1. 4H-SiC, scandium substituting for carbon (Sc_C), lattice site of multiplicity 2 and Wyckoff letter b, bonded to 4 Si, bond lengths averaging 1.88 Å: HSE06 (remark: less sure for a partly filled d or f shell; a lower state may be missing; a charge may not be stable; the host's gap may be too narrow; not checked against measurements) (1+/0) level relative to the valence band maximum 2.75 eV, (1+/0) level's depth below the conduction band minimum 0.39 eV, (0/1-) level relative to the valence band maximum 2.94 eV, (0/1-) level's depth below the conduction band minimum 0.20 eV [observed: SiC (6H, P63mc): defect level above the valence band = 0.24 eV (for Sc, acceptor, first of two levels, thermal ionisation energy), defect level above the valence band = 0.55 eV (for Sc, acceptor, thermal ionisation energy, one of two values, Hall or admittance spectroscopy)]
2. ferroelectric orthorhombic HfO2, vacancy–fluorine defect pair (V_Hf–F_O), most stable geometry for each charge state: r²SCAN (remark: its two charges lie on unlike sites or axes; not checked against measurements) (1-/3-) level relative to the valence band maximum 0.85 eV, dε(-1/-3)/dP, referenced to the VBM 9 meV/GPa, pressure coefficient of the (-1/-3) transition level relative to the conduction band, as depth below the CBM 3 meV/GPa
3. β-Si3N4 (P63/m), Ag on Si's site: HSE06 (remark: less sure for a partly filled d or f shell; the host's gap may be too narrow) (1+/0) level relative to the valence band maximum 0.14 eV, (1+/0) level's depth below the conduction band minimum 5.62 eV, (0/1-) level relative to the valence band maximum 0.94 eV, (0/1-) level's depth below the conduction band minimum 4.83 eV, (1-/2-) level relative to the valence band maximum 1.88 eV, (1-/2-) level's depth below the conduction band minimum 3.89 eV
4. interstitial W inside the layer in free-standing monolayer 2H-WSe2: HSE06 (remark: the same atoms are lower as another defect; such values missed their lab check) (1+/0) level relative to the valence band maximum 0.53 eV, (1+/0) level's depth below the conduction band minimum 1.55 eV, vacuum-referenced (+1/0) charge transition level -4.95 eV, (0/1-) level relative to the valence band maximum 1.86 eV, (0/1-) level's depth below the conduction band minimum 0.21 eV, vacuum-referenced (0/-1) charge transition level -3.61 eV